r2SCAN+rVV10 with HSE06 band edges gives Y5Si3(0001) on InSe(0001) [P63/mmc] (remark: this method failed a lab check: a barrier's change between two metals on one substrate) a Schottky barrier Φn of 0.880 eV and a Schottky barrier Φp of 0.242 eV.

r2SCAN+rVV10 with HSE06 band edges gives monolayer α-In2Se3 (tetrahedral In down) on PdBi2 (remark: this method failed a lab check: a barrier's change between two contacts, against spectra) a Schottky barrier Φn of 0.158 eV and a Schottky barrier Φp of 1.38 eV.

r2SCAN+rVV10 with HSE06 band edges gives Au(111) on ZnWO4(010) (remark: this method failed a lab check: a barrier's change between two metals on one substrate) a Schottky barrier Φn of 1.47 eV and a Schottky barrier Φp of 2.87 eV.

r2SCAN+rVV10 with HSE06 band edges predicts that Cr(100) on MgO(100), lattice match 2 (remark: this method failed a lab check: a barrier's change between two metals on one substrate) has a Schottky barrier Φn of 2.15 eV and a Schottky barrier Φp of 4.55 eV.

r2SCAN+rVV10 with HSE06 band edges predicts that ZrB2(0001) on AlAsO4(0001) (remark: this method failed a lab check: a barrier's change between two metals on one substrate) has a Schottky barrier Φn of 1.40 eV and a Schottky barrier Φp of 4.83 eV.

r2SCAN+rVV10 with HSE06 band edges predicts that Ta2AlC(0001) on hexagonal GaN(10-10) (remark: this method failed a lab check: a barrier's change between two metals on one substrate) has a Schottky barrier Φn of 1.04 eV and a Schottky barrier Φp of 2.16 eV.

r2SCAN+rVV10 with HSE06 band edges predicts that Pm-3m Sc3InN(100) on Fm-3m MgO(100) (remark: this method failed a lab check: a barrier's change between two metals on one substrate) has a Schottky barrier Φn of 2.17 eV and a Schottky barrier Φp of 4.53 eV.

r2SCAN+rVV10 with HSE06 band edges gives Fm-3m Ag(100) on P63mc AlN(10-10) (remark: this method failed a lab check: a barrier's change between two metals on one substrate) a Schottky barrier Φn of 3.18 eV and a Schottky barrier Φp of 2.47 eV.

r2SCAN+rVV10 with HSE06 band edges gives monolayer MoSi2N4 on TiTe2 (remark: this method failed a lab check: a barrier's change between two contacts, against spectra) a Schottky barrier Φn of 1.37 eV and a Schottky barrier Φp of 1.01 eV.

r2SCAN+rVV10 with HSE06 band edges predicts that In(110) on trigonal SiO2(01-11) (remark: this method failed a lab check: a barrier's change between two metals on one substrate) has a Schottky barrier Φn of 3.16 eV and a Schottky barrier Φp of 4.71 eV.

r2SCAN with HSE06 band edges predicts that the BeTe(001)/Re interface (remark: this method failed a lab check: a barrier's change between two contacts on one III–V crystal; this method failed a lab check: a barrier's change between two nitrides or other such compounds on Si or Ge) has a Schottky barrier Φn of 2.28 eV and a Schottky barrier Φp of 0.132 eV.

r2SCAN+rVV10 with HSE06 band edges predicts that 1L-ZrSe3/MoSi2(110) (remark: the sheet didn't stay whole; this method failed a lab check: a barrier's change between two contacts, against spectra) has a Schottky barrier Φn of 0.241 eV and a Schottky barrier Φp of 0.983 eV.

r2SCAN+rVV10 with HSE06 band edges gives Ti2GaC(0001) on MoO3(100) (remark: this method failed a lab check: a barrier's change between two metals on one substrate) a Schottky barrier Φn of 0.181 eV and a Schottky barrier Φp of 3.02 eV.

r2SCAN+rVV10 with HSE06 band edges gives Ti2O(0001) on CdZnTe2(100) [zincblende (110)] (remark: this method failed a lab check: a barrier's change between two metals on one substrate) a Schottky barrier Φn of 0.207 eV and a Schottky barrier Φp of 1.32 eV.

r2SCAN+rVV10 with HSE06 band edges gives P6222 NbSi2(0001) on Fm-3m CaO(100) (remark: this method failed a lab check: a barrier's change between two metals on one substrate) a Schottky barrier Φn of 1.49 eV and a Schottky barrier Φp of 3.83 eV.

r2SCAN+rVV10 with HSE06 band edges predicts that Nb3Ge(100) on Ca4P2O(001) (remark: this method failed a lab check: a barrier's change between two metals on one substrate) has a Schottky barrier Φn of 0.285 eV and a Schottky barrier Φp of 1.75 eV.

r2SCAN+rVV10 with HSE06 band edges gives 1L-HfS2/Pt(100) (remark: the sheet didn't stay whole; this method failed a lab check: a barrier's change between two contacts, against spectra) a Schottky barrier Φn of 0.726 eV and a Schottky barrier Φp of 1.33 eV.

r2SCAN+rVV10 with HSE06 band edges predicts that Ir(110) on BaSiN2(010) (remark: this method failed a lab check: a barrier's change between two metals on one substrate) has a Schottky barrier Φn of 2.27 eV and a Schottky barrier Φp of 1.87 eV.

r2SCAN+rVV10 with HSE06 band edges predicts that Pt2Ge(10-10) on BeS(110), lattice match 2 (remark: this method failed a lab check: a barrier's change between two metals on one substrate) has a Schottky barrier Φn of 2.19 eV and a Schottky barrier Φp of 1.89 eV.

r2SCAN with HSE06 band edges predicts that the CdSe(0001)/WC interface (remark: this method failed a lab check: a barrier's change between two contacts on one III–V crystal; this method failed a lab check: a barrier's change between two nitrides or other such compounds on Si or Ge) has a Schottky barrier Φn of -1.00 eV and a Schottky barrier Φp of 2.42 eV.

r2SCAN+rVV10 with HSE06 band edges predicts that TiW(100) [bcc (100)] on In2O3(100) (remark: this method failed a lab check: a barrier's change between two metals on one substrate) has a Schottky barrier Φn of -0.773 eV and a Schottky barrier Φp of 3.38 eV.

r2SCAN+rVV10 with HSE06 band edges predicts that PrB6(111) on trigonal La2O3(0001) (remark: this method failed a lab check: a barrier's change between two metals on one substrate; 4f levels left out) has a Schottky barrier Φn of 1.76 eV and a Schottky barrier Φp of 3.51 eV.

r2SCAN+rVV10 with HSE06 band edges predicts that 1L-GaSe/Ag(110) (remark: this method failed a lab check: a barrier's change between two contacts, against spectra) has a Schottky barrier Φn of 0.529 eV and a Schottky barrier Φp of 2.46 eV.

r2SCAN+rVV10 with HSE06 band edges predicts that Pa-3 CuS2(100) on R-3c Al2O3(0001) (remark: this method failed a lab check: a barrier's change between two metals on one substrate) has a Schottky barrier Φn of 7.01 eV and a Schottky barrier Φp of 1.19 eV.

r2SCAN+rVV10 with HSE06 band edges gives MgAg(100) on CaS(100) (remark: this method failed a lab check: a barrier's change between two metals on one substrate) a Schottky barrier Φn of 0.973 eV and a Schottky barrier Φp of 2.42 eV.

r2SCAN+rVV10 with HSE06 band edges gives TiTe2(0001) on Li2S(110) (remark: this method failed a lab check: a barrier's change between two metals on one substrate) a Schottky barrier Φn of 3.10 eV and a Schottky barrier Φp of 1.22 eV.

r2SCAN+rVV10 with HSE06 band edges gives 1L-SnS2/graphite (remark: this method failed a lab check: a barrier's change between two contacts, against spectra) a Schottky barrier Φn of 0.259 eV and a Schottky barrier Φp of 2.20 eV.

r2SCAN+rVV10 with HSE06 band edges predicts that PtCoO2(0001) on rhombohedral Ga2O3(0001) (remark: this method failed a lab check: a barrier's change between two metals on one substrate) has a Schottky barrier Φn of 0.133 eV and a Schottky barrier Φp of 4.50 eV.

r2SCAN+rVV10 with HSE06 band edges predicts that Ti2AlN(0001) on ZnSnO3(11-20) (remark: this method failed a lab check: a barrier's change between two metals on one substrate) has a Schottky barrier Φn of -0.459 eV and a Schottky barrier Φp of 3.60 eV.

r2SCAN+rVV10 with HSE06 band edges gives 1L-InSe/Os(10-10) (remark: the sheet didn't stay whole; this method failed a lab check: a barrier's change between two contacts, against spectra) a Schottky barrier Φn of 0.922 eV and a Schottky barrier Φp of 1.49 eV.

r2SCAN+rVV10 with HSE06 band edges predicts that Ir(001) on LaScO3(001) (orthorhombic perovskite structure) has a Schottky barrier Φn of 2.96 eV.

r2SCAN+rVV10 with HSE06 band edges gives Fm-3m Co(110) on Fm-3m MgO(100), fit 2 (remark: this method failed a lab check: a barrier's change between two metals on one substrate) a Schottky barrier Φn of 2.98 eV and a Schottky barrier Φp of 3.72 eV.